According to hybrid DFT (HSE06), the Ga vacancy (V_Ga) near the Al2O3/Ga-terminated GaAs(001) interface (9.0 Å into the GaAs from interface 2, the lower cation-terminated (001) face of GaAs against Al2O3, at a site bonded to 4 As) (remark: one site in one model) has a net spin moment, q = -2 of 1 Bohr magnetons, a d_min(As–As) across the vacancy, q = -2 of 3.49 Å and a largest Hirshfeld atomic magnetic moment, on As, in charge state -2 of 0.44 Bohr magnetons.
According to HSE06+D3(BJ), the O interstitial near the amorphous HfO2/monolayer WS2 interface (0.3 Å into the monolayer WS2 from interface 1, bonded to 3 Hf at charge +1, bonded to 3 Hf at charge -2) (remark: one site in one model; its depth differs with its charge) has a net spin moment, q = -1 of 1 Bohr magnetons, a shortest bond distance from the O atom, to a neighbouring Hf, charge state -1 of 2.152 Å, a partial charge of the oxygen atom from intrinsic atomic orbitals, charge state -1 of -0.56 e and a largest Hirshfeld atomic magnetic moment, on O, in charge state -1 of 0.56 Bohr magnetons.
At the hybrid DFT (HSE06) level, defect complex V_O + 2 H near the heterointerface of an amorphous La2O3 film on amorphous HfO2 (a-HfO2 side of interface 1, d = 0.5 Å) (remark: one site in one model; the passivant doesn't stay bonded at the defect; its depth differs with its charge) shows a net spin moment, q = +3 of 1 Bohr magnetons and a largest Hirshfeld atomic magnetic moment, on Hf, in charge state +3 of 0.32 Bohr magnetons.
According to hybrid DFT (HSE06), an In vacancy near the Al2O3/cation-terminated In0.5Ga0.5As(001) interface (6.4 Å into the In0.5Ga0.5As from interface 2, the lower cation-terminated (001) face of In0.5Ga0.5As against Al2O3, at a site bonded to 4 As) (remark: one site in one model) has a net spin moment, q = -1 of 0.00 Bohr magnetons and a d_min(As–As) across the vacancy, q = -1 of 2.73 Å.
At the hybrid DFT (HSE06) level, an O vacancy near the interface of monoclinic ZrO2 with its (001) face on amorphous SiO2 (depth 3.5 Å into m-ZrO2 measured from interface 2, 3 Zr neighbours) (remark: one site in one model) shows a net spin moment, q = 0 of 0.00 Bohr magnetons and a d_min(Zr–Zr) across the vacancy, q = 0 of 3.16 Å.
According to hybrid DFT (HSE06), Ga_Mo point defect in suspended monolayer 2H-MoTe2 (remark: the spin is unsure; may be a broken-symmetry spin state; such sites, shapes and spins missed their lab check) has a net magnetic moment from spin at q = -1 of 2 Bohr magnetons.
According to DFT (r2SCAN), an Sr atom dissolved interstitially in amorphous Si2N2O (q = 0, mean over supercells) (remark: a learned potential made the glass; the guest binds to a flaw of the glass in some cells) has a total spin moment at the initial state (IS) of the hop of 0.0 Bohr magnetons, a minimum Sr–neighbour separation at the beginning of the migration path of 2.39 Å and an E_strain of the glass (initial state of migration) of 5.77 eV.
At the rev-vdW-DF2 on r2SCAN+rVV10 geometries level, one P atom on free-standing monolayer 1H-MoS2 with O in place of one S of the upper face (where it lands from below) shows a net spin magnetic moment μs of 1 Bohr magnetons.
At the hybrid DFT (HSE06) level, a Si vacancy with added 3 H near the interface of HfO2/SiO2 on Si(001) (depth 3.0 Å in the Si, upper (001) face against SiO2, interface 1) (remark: one site in one model) shows a net spin moment, q = 0 of 1 Bohr magnetons and a largest Hirshfeld atomic magnetic moment, on Si, in charge state 0 of 0.51 Bohr magnetons.
According to hybrid DFT (HSE06), W on Ga's site with added H near the interface of amorphous Al2O3 on β-Ga2O3(-201) (7.0 Å into β-Ga2O3 from interface 1) (remark: one site in one model) has a net spin moment, q = 0 of 2 Bohr magnetons and a largest Hirshfeld atomic magnetic moment, on W, in charge state 0 of 1.58 Bohr magnetons.
According to hybrid DFT (HSE06), an O vacancy with added S near the interface of amorphous HfO2 on amorphous In2O3 (5.4 Å into the amorphous HfO2 from interface 1) (remark: one site in one model; the defect moves or rebonds away from this site; its depth differs with its charge) has a net spin moment, q = +4 of 0.00 Bohr magnetons, a shortest bond distance from the S atom, to a neighbouring O, charge state +4 of 1.606 Å and a partial charge of the sulfur atom from intrinsic atomic orbitals, charge state +4 of 0.86 e.
According to hybrid DFT (HSE06), an N dangling bond (backed by two Ga and one Al) with added F near the interface of Si3N4 on the polar faces of Al0.25Ga0.75N (1.0 Å into the Al0.25Ga0.75N from interface 2, the N face, (000-1), of Al0.25Ga0.75N against Si3N4) (remark: one site in one model; the passivant doesn't stay bonded at the defect; the defect moves or rebonds away from this site; its depth differs with its charge) has a net spin moment, q = 0 of 2 Bohr magnetons, a shortest bond distance from the F atom, to a neighbouring Si, charge state 0 of 1.668 Å, a partial charge of the fluorine atom from intrinsic atomic orbitals, charge state 0 of -0.55 e and a largest Hirshfeld atomic magnetic moment, on N, in charge state 0 of 0.73 Bohr magnetons.
At the hybrid DFT (HSE06) level, an O vacancy with 2 N in place of 2 O beside it near the interface of Al2O3 on GaN(0001) (0.8 Å into the amorphous Al2O3 from interface 1, the Ga face, (0001), of GaN against Al2O3) (remark: one site in one model; involves a charge at which two N have bonded as N2 or its anion; the defect moves or rebonds away from this site) shows a net spin moment, q = +4 of 0.00 Bohr magnetons.
According to hybrid DFT (HSE06), V_C near the interface of SiO2 on the polar faces of 4H-SiC, model 3 (in 4H-SiC at a depth of 1.2 Å from its Si-face (0001) interface with SiO2 (no. 1), 4 Si in the site's first shell) (remark: one site in one model) has a net spin moment, q = 0 of 0.00 Bohr magnetons and a d_min(Si–Si) across the vacancy, q = 0 of 2.62 Å.
According to HSE06+D3(BJ), a Se vacancy with added 2 H near the interface of amorphous Al2O3 on monolayer WSe2 (located in the single layer of WSe2, 1.6 Å off interface #1) (remark: one site in one model) has a net spin moment, q = -3 of 1 Bohr magnetons and a largest Hirshfeld atomic magnetic moment, on W, in charge state -3 of 0.59 Bohr magnetons.
At the r2SCAN+rVV10 level, one Ar atom on free-standing monolayer h-BN with a triangular 16-atom hole (ten B and six N) whose 12 rim atoms are replaced by O (in its physisorption well on the upper side, the relaxed defect's two sides differing and one being called the upper) shows a net spin magnetic moment μs of 0.00 Bohr magnetons.
According to hybrid DFT (HSE06), Si-on-Hf substitution near the interface between an orthorhombic Hf0.5Zr0.5O2(100) overlayer and amorphous SiO2 (d = 0.1 Å from interface 1 into a-SiO2, local coordination 6 × O) (remark: one site in one model) has a net spin moment, q = 0 of 0.00 Bohr magnetons, a shortest bond distance from the Si atom, to a neighbouring O, charge state 0 of 1.610 Å and a partial charge of the silicon atom from intrinsic atomic orbitals, charge state 0 of 1.78 e.
At the hybrid DFT (HSE06) level, a Ga vacancy near the Al2SiO5/GaN(0001) interface (1.5 Å deep in GaN from interface 2, the N-polar (000-1) face of GaN in contact with Al2SiO5, 4-fold N coordinated) (remark: one site in one model) shows a net spin moment, q = -2 of 1 Bohr magnetons, a d_min(N–N) across the vacancy, q = -2 of 3.34 Å and a largest Hirshfeld atomic magnetic moment, on N, in charge state -2 of 0.77 Bohr magnetons.
At the hybrid DFT (HSE06) level, an H interstitial near the SiO2/GaN(1-100) interface (1.3 Å into GaN off interface 2, relaxed to 1 N bond(s) at charge +1 and to 3 Ga bond(s) at charge -1) (remark: one site in one model; its depth differs with its charge) shows a net spin moment, q = -1 of 0.00 Bohr magnetons, a shortest bond distance from the H atom, to a neighbouring Ga, charge state -1 of 1.767 Å and a partial charge of the hydrogen atom from intrinsic atomic orbitals, charge state -1 of -0.25 e.
According to hybrid DFT (HSE06), dangling bond on a Ge atom bonded to three Ge, with added SH, near the interface of HfO2 on Ge(001) (interface 2 (lower Ge(001) face in contact with HfO2), 0.6 Å into the Ge) (remark: one site in one model; the passivant also bonds to other atoms; its depth differs with its charge) has a net spin moment, q = 0 of 0.00 Bohr magnetons.
According to hybrid DFT (HSE06), V_O–H complex near the a-Al2O3/a-SiO2 interface (a-SiO2 side of interface 1, d = 0.5 Å) (remark: one site in one model; the defect moves or rebonds away from this site) has a net spin moment, q = 0 of 1 Bohr magnetons, a shortest bond distance from the H atom, to a neighbouring Si, charge state 0 of 1.450 Å, a partial charge of the hydrogen atom from intrinsic atomic orbitals, charge state 0 of -0.11 e and a largest Hirshfeld atomic magnetic moment, on Si, in charge state 0 of 0.56 Bohr magnetons.
According to hybrid DFT (HSE06), Ti on Si's site near the interface of pseudomorphic Si0.75Ge0.25 on Si(001) (2.0 Å into the Si from interface 1, at a site bonded to 4 Si) (remark: one site in one model) has a net spin moment, q = -1 of 1 Bohr magnetons, a shortest bond distance from the Ti atom, to a neighbouring Si, charge state -1 of 2.501 Å, a partial charge of the titanium atom from intrinsic atomic orbitals, charge state -1 of 0.86 e and a largest Hirshfeld atomic magnetic moment, on Ti, in charge state -1 of 0.86 Bohr magnetons.
According to hybrid DFT (HSE06), V_O–N complex near the a-HfO2/a-SiO2 interface (a-HfO2 side of interface 1, d = 2.7 Å) (remark: one site in one model) has a net spin moment, q = -1 of 0.00 Bohr magnetons, a shortest bond distance from the N atom, to a neighbouring Hf, charge state -1 of 1.981 Å and a partial charge of the nitrogen atom from intrinsic atomic orbitals, charge state -1 of -0.92 e.
According to hybrid DFT (HSE06), the oxygen vacancy (V_O) close to the interface of indium-terminated InP(001) with Al2O3 (1.1 Å into the amorphous Al2O3 from interface 1, the upper cation-terminated (001) face of InP against Al2O3, at a site bonded to 2 Al + 1 In) (remark: one site in one model) has a net spin moment, q = +1 of 1 Bohr magnetons, a closest Al···In approach across the vacancy at charge state +1 of 4.04 Å and a largest Hirshfeld atomic magnetic moment, on In, in charge state +1 of 0.43 Bohr magnetons.